## Ge2Mn2Tm (I4/mmm, tetragonal), (110) biaxial strain, ε = -3%
HSE03 results
net magnetic moment: 1.79 μB per atom

## Sc3AlTe6 (R-3)
PBEsol results
volume: 27.5 Å³ per atom

## RbK5As2 (P3m1)
PBEsol results
lattice constant a: 5.780 Å
lattice constant c: 10.34 Å
density: 2.392 g/cm³
mean distance to the nearest neighbour: 3.375 Å

## GaPbPt10 (Pmmm, orthorhombic)
r²SCAN+rVV10 results
density of states within about 0.4 eV of the Fermi level: 0.756 states/eV per atom

## Ge4P4Ru (P1, triclinic), -2.25% uniaxial deformation along [100]
HSE06 results
remark: doubtful: the k-points may have missed a band edge, or a crossing of bands
calculated band gap: 1.83 eV

## AlGa2PSe3 (Cm, monoclinic)
PET-MAD-S 1.6 (machine-learned potential) results
bulk modulus: 46 GPa

## Cu9In4 (P-43m)
HSE06 results
density of states within about 0.4 eV of the Fermi level: 0.137 states/eV per atom

## tetracyanoethylene (P2_1/c, monoclinic), (010) biaxial strain, ε = +1.6%
GLLB-SC results
mean electron effective mass: 1.59 electron masses

## B3O15P3PbSr2 (C2, monoclinic), +2% uniaxial deformation along [100]
PBEsol results
remark: doubtful
hole mass (harmonic mean over directions): 1.615 m_e

## S4Se4TiZr3 (P3m1, trigonal), -0.5% uniaxial deformation along [1-100]
HSE06+D3 results
lattice constant a: 7.289 Å
lattice constant c: 6.117 Å
density: 4.504 g/cm³
mean distance to the nearest neighbour: 2.525 Å
shortest distance from S to its first shell of neighbours: 2.448 Å
longest distance from S to its first shell of neighbours: 2.540 Å

## Fe2OY (Imma, orthorhombic), -1.5% uniaxial deformation along [010]
PBEsol results
remark: doubtful
energy relative to the unstrained cell: 4.143 meV/atom

## Mg3BN3 (P4/mmm), +1% biaxial strain in the (001) plane
HSE06 results
strain normal to the (001) plane: -0.360 %

## AsC2Hf4Mg (P-6m2, hexagonal), -0.8% uniaxial deformation along [0001]
r²SCAN results
lattice constant a: 3.350 Å
lattice constant c: 13.95 Å
density: 10.26 g/cm³
mean distance to the nearest neighbour: 2.461 Å
shortest distance from Mg to its first shell of neighbours: 3.257 Å
longest distance from Mg to its first shell of neighbours: 3.350 Å

## Fe3Pt2Ni3 (P-4m2)
r²SCAN results
density of states within about 0.2 eV of the Fermi level: 0.713 states/eV per atom
spin polarisation near the Fermi level: -63.80 %
largest spin moment on one atom: 3.194 μB

## ZrSi5C3Ge3 (P3m1)
r²SCAN results
density: 4.500 g/cm³
mean distance to the nearest neighbour: 2.088 Å
lattice constant a: 3.216 Å
lattice constant c: 20.01 Å
mean distance from the Zr site to its 10 nearest neighbours: 3.056 Å

## CPbSiSn (Pmm2, orthorhombic)
LDA results
density of states within about 0.2 eV of the Fermi level: 0.293 states/eV per atom

## CdCr2O6Sn (R3, rhombohedral)
r²SCAN results
calculated band gap: 1.93 eV

## 3R-copper indium oxide, +3.38% shear deformation between [0001] and [11-20]
r²SCAN+rVV10 results
mean electron effective mass: 0.51 electron masses

## Al4V (I4/m, tetragonal)
HSE06 results
remark: without LO-TO splitting
highest zone-center phonon frequency: 370 cm⁻¹

## CaGeO8S2 (R-3m, rhombohedral)
EV93 results
calculated band gap: 4.00 eV

## Cl6NO2Sb (Cmmm, orthorhombic)
r²SCAN results
remark: doubtful: it includes the strain energy of another functional's geometry
formation energy: -0.48 eV per atom

## Al5PtTi4 (P4/m, tetragonal), +1.2% uniaxial deformation along [001]
EAM (force field) results
remark: doubtful: it relaxed to a cell whose proportions differ from the given one's by over 8%
volume: 17.3 Å³ per atom

## Cr4W (I4/m, tetragonal)
BEEF-vdW results
remark: doubtful: it includes the strain energy of another functional's geometry
formation energy: 0.08 eV per atom

## AlO4W (C2/m, monoclinic)
DD-r²SCANH results
calculated band gap: 2.72 eV

## CdNi3 (I4/mmm, tetragonal)
LDA results
net magnetic moment: 0.20 μB per atom

## Na2Ta2Se3S (P3m1), +2% biaxial strain in the (0001) plane, other dimensions held
MGGAC results
hole mass (harmonic mean over directions): 0.616 m_e

## BaCrS2 (P4/nmm, tetragonal)
r²SCAN results
density of states within about 0.2 eV of the Fermi level: 0.147 states/eV per atom
spin polarisation near the Fermi level: 100 %
largest spin moment on one atom: 3.673 μB

## GaGeKO4 (I-4, tetragonal)
M11-L results
remark: doubtful
hole mass (harmonic mean over directions): 4.377 m_e

## IrMo6Rh (Pm-3, cubic)
rev-vdW-DF2 results
formation energy: -0.03 eV per atom

## Pd2CuSn (P4/mmm)
r²SCAN results
elastic constant C13: 135.6 GPa
elastic constant C33: 205.3 GPa
elastic constant C44: 60.98 GPa
Poisson's ratio (Hill average): 0.355
longitudinal speed of sound in a polycrystal: 4.568 km/s
transverse speed of sound in a polycrystal: 2.165 km/s

## InMnTi2 (P4/mmm, tetragonal), at a pressure of 2 GPa
PBEsol results
calculated band gap: 0.00 eV

## MgPb3S3Se (R3m), +4.5% biaxial strain in the (0001) plane
PET-MAD-S 1.6 (machine-learned potential) results
volume: 26.1 Å³ per atom